- antifluorite potassium oxide: r2SCAN shifted to the HSE06 gap static refractive index n(0) 1.69, electronic part of the relative permittivity (εel) 2.87, refractive index n (λ = 589 nm) 1.75, Abbe number Vd 16, optical absorption edge at 1 μm⁻¹ (direct transitions only) 3.67 eV, calculated energy difference ΔE (absorption onset minus band gap) 0.51 eV
- CsKMoO4 (space group P21/m): r2SCAN shifted to the HSE06 gap static refractive index n(0) 1.69, electronic part of the relative permittivity (εel) 2.85, refractive index n (λ = 589 nm) 1.72, optical birefringence (λ → ∞) 0.026, Δn(589 nm) 0.028, Abbe number Vd 37
- LiSc2Cl6 (space group R3): r2SCAN shifted to the HSE06 gap static refractive index n(0) 1.98, electronic part of the relative permittivity (εel) 3.91, refractive index n (λ = 589 nm) 2.37, optical birefringence (λ → ∞) 0.422, Δn(589 nm) 1.244, optical absorption edge at 1 μm⁻¹ (direct transitions only) 1.78 eV
- BaHfS3 (space group R-3): r2SCAN+rVV10 shifted to the HSE06 gap static refractive index n(0) 2.40, electronic part of the relative permittivity (εel) 5.76, refractive index n (λ = 589 nm) 2.54, optical birefringence (λ → ∞) 0.020, Δn(589 nm) 0.028, Abbe number Vd 12
- Na2SiP2 (space group #72): r2SCAN shifted to the HSE06 gap static refractive index n(0) 2.50, electronic part of the relative permittivity (εel) 6.26, refractive index n (λ = 589 nm) 2.76, optical birefringence (λ → ∞) 0.320, Δn(589 nm) 0.364, optical absorption edge at 1 μm⁻¹ (direct transitions only) 2.41 eV
- Li5NBr2 (space group Immm): r2SCAN shifted to the HSE06 gap static refractive index n(0) 1.84, electronic part of the relative permittivity (εel) 3.39, refractive index n (λ = 589 nm) 1.91, optical birefringence (λ → ∞) 0.025, Δn(589 nm) 0.027, Abbe number Vd 17
- C11H11F3O4 (space group #5): r2SCAN+rVV10 shifted to the HSE06 gap static refractive index n(0) 1.66, electronic part of the relative permittivity (εel) 2.77, refractive index n (λ = 589 nm) 1.69, optical birefringence (λ → ∞) 0.078, Δn(589 nm) 0.085, Abbe number Vd 34
- Ra3IrO6 (space group #12): r2SCAN shifted to the HSE06 gap static refractive index n(0) 2.28, electronic part of the relative permittivity (εel) 5.21, refractive index n (λ = 589 nm) 2.60, optical birefringence (λ → ∞) 0.068, Δn(589 nm) 0.192, optical absorption edge at 1 μm⁻¹ (direct transitions only) 2.29 eV
- TlICl2 (space group #194): r2SCAN+rVV10 shifted to the HSE06 gap static refractive index n(0) 1.89, electronic part of the relative permittivity (εel) 3.58, refractive index n (λ = 589 nm) 1.97, optical birefringence (λ → ∞) 0.509, Δn(589 nm) 0.602, Abbe number Vd 15
- Na3Mn2InS6 (space group P-1): r2SCAN shifted to the HSE06 gap static refractive index n(0) 2.59, electronic part of the relative permittivity (εel) 6.69, refractive index n (λ = 589 nm) 2.79, optical birefringence (λ → ∞) 0.573, Δn(589 nm) 1.023, optical absorption edge at 1 μm⁻¹ (direct transitions only) 1.75 eV
- Rb2Na2CdP2 (space group #166): r2SCAN+rVV10 shifted to the HSE06 gap static refractive index n(0) 2.32, electronic part of the relative permittivity (εel) 5.37, refractive index n (λ = 589 nm) 2.80, optical birefringence (λ → ∞) 0.485, Δn(589 nm) 0.646, optical absorption edge at 1 μm⁻¹ (direct transitions only) 2.04 eV
- KSrBr3 (space group R-3): r2SCAN+rVV10 shifted to the HSE06 gap static refractive index n(0) 1.65, electronic part of the relative permittivity (εel) 2.71, refractive index n (λ = 589 nm) 1.67, optical birefringence (λ → ∞) 0.007, Δn(589 nm) 0.008, Abbe number Vd 37
- NaTlF4 (space group #152): r2SCAN shifted to the HSE06 gap static refractive index n(0) 1.60, electronic part of the relative permittivity (εel) 2.56, refractive index n (λ = 589 nm) 1.62, optical birefringence (λ → ∞) 0.028, Δn(589 nm) 0.030, Abbe number Vd 34
- LiSi2B (space group P42/nmc): r2SCAN shifted to the HSE06 gap static refractive index n(0) 3.74, electronic part of the relative permittivity (εel) 14.0, refractive index n (λ = 589 nm) 4.63, optical birefringence (λ → ∞) 0.260, Δn(589 nm) 0.488, optical absorption edge at 1 μm⁻¹ (direct transitions only) 2.12 eV
- CaNiMoO(PO4)2 (space group #62): r2SCAN+U shifted to the HSE06 gap static refractive index n(0) 1.84, electronic part of the relative permittivity (εel) 3.37, refractive index n (λ = 589 nm) 1.91, optical birefringence (λ → ∞) 0.086, Δn(589 nm) 0.067, optical absorption edge at 1 μm⁻¹ (direct transitions only) 2.21 eV
- Pr2Fe2O3S2 (space group #139): r2SCAN shifted to the HSE06 gap static refractive index n(0) 2.29, electronic part of the relative permittivity (εel) 5.23, refractive index n (λ = 589 nm) 2.37, optical birefringence (λ → ∞) 0.182, Δn(589 nm) 0.230, Abbe number Vd 19